First-principles data

DFT-r2SCAN gives a freestanding nanowire (growth direction [110], diameter 1.01 nm) of CoSi₂ (cobalt silicide) [Fm3̄m] (24 atoms per repeat, as Co8Si16) a bond deficit of the ideal cut normalised to the bulk bond count (r_cut = 2.76 Å) of 22 % and a share of atoms with fewer nearest neighbours than in the bulk (ideal cut) of 71 %. DFT-HSE06 gives Li(Zn)–Hf(In) in InGaZnO₄ (indium gallium zinc oxide) [P2/m] (with its cations ordered, in its lowest form at each charge) (remark: not checked against measurements) an E(0/+1) - E_VBM of 0.27 eV, a pressure coefficient of ε(+1/0) − EV of -20 meV/GPa and a pressure coefficient of EC − ε(+1/0) of 43 meV/GPa. transition-state theory on ωB97M-V//r²SCAN+rVV10 predicts that bis(ethylcyclopentadienyl)ruthenium adsorbed on a full inhibitor layer of trimethoxy(propyl)silane (bound by Si(nPr)(OMe)3 + H* → SiC5H13O2* + CH4O; 2.8 per nm²), less one molecule per cell, on a-SiO₂ with an OH site density of 4.1 sites/nm² (1.45 nm² cell, gas at 10 Pa) (remark: not checked against measurements; one patch of a glass that a learned potential made; the slab has a lower form; with estimated vibrations) has a log10(equilibrium coverage) of the molecularly adsorbed species at 250 °C, as a fraction of sites and with reactions neglected of -6.3. DFT-HSE06 predicts that Zn on Si's site in diamond cubic Si [Fd-3m] (in its lowest form at each charge) has a formation energy change ΔE_form at the VBM for defect charge -2 and a -1.5% hydrostatic change in cell volume of 19 meV, a formation energy change ΔE_form at the VBM for defect charge -2 and a +1.5% hydrostatic change in cell volume of -23 meV, a formation energy relative to the unstrained crystal at -2% biaxial strain in the (001) plane, most stable orientation, defect charge -2, Fermi energy at the valence band edge of -169 meV, a formation energy relative to the unstrained crystal at +2% biaxial strain in the (001) plane, most stable orientation, defect charge -2, Fermi energy at the valence band edge of -384 meV, a strain-induced shift in formation energy for the lowest-energy defect orientation, uniaxial stress along [110], -1% strain, q = -2, EF = E_VBM of -141 meV and a strain-induced shift in formation energy for the lowest-energy defect orientation, uniaxial stress along [110], +1% strain, q = -2, EF = E_VBM of -89 meV. r²SCAN ΔSCF on r²SCAN+rVV10 geometries predicts that a surface Cu atom (bonded to 9 Cu, and to Cl of the adsorbate; level with the adsorbate-free surface's top heavy atom; one of 9 alike) beside reacted SbCl3 (split into Sb (on Cu) and 3 × Cl (on Cu)) on bare Cu(111) slab (coverage 1.14 per nm²) (remark: its lab check passed, but had no case like this; other products may be lower) has a Cu 2p3/2 binding energy (referenced to the Fermi level, calibrated to one measured line) of 932.65 eV, an EB(Cu 2p3/2) − EB(substrate Cu 2p3/2) of -0.15 eV, an initial-state component of the Cu 2p3/2 binding energy shift with respect to the substrate line of -0.35 eV and a final-state relaxation term in BE(Cu 2p3/2) − BE(substrate Cu 2p3/2) of 0.20 eV. ωB97M(2)//PBE0-D3(BJ) predicts that the gas-phase reaction TeH(NEt2) → Te + HNEt2 (remark: not checked against measurements; spin-orbit coupling is treated only roughly) has a ΔH(298 K) of reaction of 54.8 kJ mol⁻¹. r²SCAN+rVV10//rev-vdW-DF2 gives Ru(CO)₅(ads) on H-precovered Ru(0001) with an H areal density of 7.5 × 10^14 cm⁻² (1.59 nm² cell) (remark: the same calculation in rev-vdW-DF2 missed its lab check on clean surfaces; a ligand is bound by another atom than usual; it may split as it lands) a binding energy to the surface (negative if bound) of -4.44 eV. r²SCAN+rVV10//rev-vdW-DF2 predicts that O₂* → 2 O* on the Si-terminated (112) surface of tetragonal MoSi₂ with 7.3 preadsorbed O atoms per nm² (1.24 nm² cell) (remark: the same calculation in rev-vdW-DF2 missed its lab check on clean surfaces' barriers; the surface itself rearranges; the layer rearranges into a lower form than its reference; an adsorbed state may be short-lived; it may split as it lands; the layer has a lower arrangement that the search missed; counts from the reactant's rearranged layer; the top may be too high, as its layer is in a higher form than the reactant's; may include a further rebuilding of the surface) has a barrier height from the adsorbed reactant to the transition state of 0.67 eV.